Calculated properties

We ran PBEsol + non-self-consistent spin-orbit coupling on rescaled r²SCAN geometries on an unsupported (10$\bar{1}$1) film with a thickness of 1.05 nm, made of Re (P6$_3$/mmc) (conduction along [11$\bar{2}$$\bar{3}$] at 300 K, 10 layers of atoms, each face ending in Re and cut 0.35 Å above the layer beneath) (remark: not checked against measurements) and found that its ballistic conductance per unit width for a Fermi level shift of -0.2 eV is 8.95 G₀/nm, its ballistic conductance per unit width for a Fermi level shift of -0.1 eV is 7.66 G₀/nm, its ballistic conductance per unit width for a Fermi level shift of +0.1 eV is 7.86 G₀/nm and its ballistic conductance per unit width for a Fermi level shift of +0.2 eV is 9.25 G₀/nm.

We ran PBEsol + non-self-consistent spin-orbit coupling on rescaled r²SCAN geometries on an unsupported (110) film with a thickness of 0.42 nm, made of OsAl (Pm$\bar{3}$m) (2-layer slab at 300 K, current in the [001] direction) (remark: not checked against measurements) and found that its ballistic conductance per unit width for a Fermi level shift of -0.2 eV is 7.94 G₀/nm, its ballistic conductance per unit width for a Fermi level shift of -0.1 eV is 7.96 G₀/nm, its ballistic conductance per unit width for a Fermi level shift of +0.1 eV is 7.48 G₀/nm and its ballistic conductance per unit width for a Fermi level shift of +0.2 eV is 6.78 G₀/nm.

When an unsupported (111) film with a thickness of 3.11 nm, made of Ir (Fm$\bar{3}$m) (14 atomic planes, ordered array of 7.8 N adatoms per nm² on the upper surface, at 300 K, current flow in the [10$\bar{1}$] direction) is calculated with RPBE on rescaled r²SCAN geometries (remark: not checked against measurements), the ballistic-limit G/W is 58.7 G₀/nm, the conductance per unit cross-section in the ballistic limit is 1.45 ×10¹⁵ S/m², the bulk-normalized ballistic conductance per area is 0.726, the relative conductivity σ/σ$_{bulk}$ (constant-τ approximation, same τ for both) is 0.528 and the G$_{bal}$/G$_{bal}$,clean along the same crystal direction is 0.841.

We ran RPBE on rescaled PBEsol geometries on an unsupported (111) film with a thickness of 0.68 nm, made of Pt (Fm$\bar{3}$m) (3 atomic planes, ordered array of 7.5 H adatoms per nm² on the upper surface, at 300 K, current flow in the [10$\bar{1}$] direction) (remark: not checked against measurements) and found that its ballistic conductance per unit width for a Fermi level shift of -0.2 eV is 12.7 G₀/nm, its ballistic conductance per unit width for a Fermi level shift of -0.1 eV is 12.8 G₀/nm, its ballistic conductance per unit width for a Fermi level shift of +0.1 eV is 12.4 G₀/nm and its ballistic conductance per unit width for a Fermi level shift of +0.2 eV is 10.8 G₀/nm.